Computed values

Task: estimate the hybrid DFT (HSE06) result for the AgCo3(11-20) surface in P-6m2, no. 187 (film 5.2 angstroms in thickness).
Answer: density of states N(E) averaged over approximately EF ± 0.2 eV 0.294 states/eV per atom and max. atomic spin moment ms 2.154 μ_B

Task: estimate the DFT-PBEsol result for the GaMg2(10-10) surface in P-62m, no. 189 (film 4.7 angstroms in thickness).
Answer: density of states N(E) averaged over approximately EF ± 0.2 eV 0.568 states/eV per atom

Q: What does hybrid DFT (HSE06) give for the W3VCN3(11-20) surface in P3m1, no. 156 (film 7.1 angstroms in thickness)?
A: The density of states N(E) averaged over approximately EF ± 0.2 eV is 0.251 states/eV per atom.

Task: estimate the hybrid DFT (HSE06) result for the (10-10) surface of Mn6Ge2P in P-62m (16.4 Å film).
Answer: density of states N(E) averaged over approximately EF ± 0.2 eV 0.420 states/eV per atom, degree of spin polarisation around EF -23.04 % and max. atomic spin moment ms 4.020 μ_B

Q: What does DFT (r2SCAN) give for the AlCuBaSi2(100) surface in I-4m2, no. 119 (film 8.7 angstroms in thickness)?
A: The density of states N(E) averaged over approximately EF ± 0.2 eV is 0.312 states/eV per atom.

Q: What does DFT (r2SCAN) give for the Zn2Ni2Ge(10-10) surface in P-3m1, no. 164 (film 6.8 angstroms in thickness)?
A: The density of states N(E) averaged over approximately EF ± 0.2 eV is 0.519 states/eV per atom.

Task: estimate the DFT-PBEsol result for the Zr4NS(100) surface in I41md, no. 109 (film 7.9 angstroms in thickness).
Answer: density of states N(E) averaged over approximately EF ± 0.2 eV 0.975 states/eV per atom

Q: What does DFT (r2SCAN) give for a (0001) film of TiGe2 (about 11 Å thick, with Hf for the outermost Ti)?
A: The density of states N(E) averaged over approximately EF ± 0.2 eV is 0.429 states/eV per atom.

Task: estimate the r²SCAN+rVV10 result for the CuMo(110) surface in P4/mmm, no. 123 (film 5.4 angstroms in thickness).
Answer: density of states N(E) averaged over approximately EF ± 0.2 eV 1.390 states/eV per atom

Q: What does DFT-PBEsol give for the ZnRhCa(010) surface in Pnma, no. 62 (film 13.1 angstroms in thickness)?
A: The density of states N(E) averaged over approximately EF ± 0.2 eV is 0.435 states/eV per atom.

Q: What does DFT-PBEsol give for the Ag3Ti2(100) surface in P4/nmm, no. 129 (film 6.7 angstroms in thickness)?
A: The density of states N(E) averaged over approximately EF ± 0.2 eV is 1.020 states/eV per atom, the degree of spin polarisation around EF is 2.34 % and the max. atomic spin moment ms is 1.190 μ_B.

Q: What does DFT-PBEsol give for the InTa3(110) surface in P4/mmm, no. 123 (film 4.8 angstroms in thickness) (remark: doubtful)?
A: The density of states N(E) averaged over approximately EF ± 0.2 eV is 1.195 states/eV per atom.

Task: estimate the DFT-PBEsol result for Co3MoTi4 in P4/mmm, no. 123.
Answer: density of states N(E) averaged over approximately EF ± 0.2 eV 0.937 states/eV per atom, arithmetic mean of the Voigt and Reuss shear moduli 53.06 GPa, aggregate Young's modulus Y (VRH) 145.6 GPa, C11 257.6 GPa, C12 199.0 GPa and C13 118.6 GPa

Task: estimate the SOGGA result for the GaAu2Mg3Ca2(010) surface in Cm, no. 8 (film 10.9 angstroms in thickness) (remark: doubtful).
Answer: density of states N(E) averaged over approximately EF ± 0.2 eV 0.569 states/eV per atom

Q: What does DFT (r2SCAN) give for the Co3V(111) surface in Pm-3m, no. 221 (film 8.0 angstroms in thickness) (remark: doubtful)?
A: The density of states N(E) averaged over approximately EF ± 0.2 eV is 0.615 states/eV per atom, the degree of spin polarisation around EF is -74.57 % and the max. atomic spin moment ms is 1.776 μ_B.

Q: What does DFT-PBEsol give for YCaO4 in Cm, no. 8?
A: The density of states N(E) averaged over approximately EF ± 0.2 eV is 0.857 states/eV per atom, the arithmetic mean of the Voigt and Reuss shear moduli is 30.85 GPa, the aggregate Young's modulus Y (VRH) is 82.77 GPa, the Poisson's ratio from the Hill-averaged bulk and shear moduli is 0.341, the polycrystalline longitudinal elastic wave velocity vl is 5.642 km/s and the transverse acoustic velocity vT in polycrystalline form is 2.769 km/s.